O vacancy with added H near the interface of orthorhombic HfO$_2$(100) on amorphous SiO$_2$, within orthorhombic-phase HfO$_2$ at a distance of 0.3 Å from interface 1
functional: HSE06
remark: one site in one model; the passivant doesn't stay bonded at the defect; its depth differs with its charge; this method missed its lab check
(+3/+1) charge transition level above the VBM of orthorhombic HfO$_2$: 3.42 eV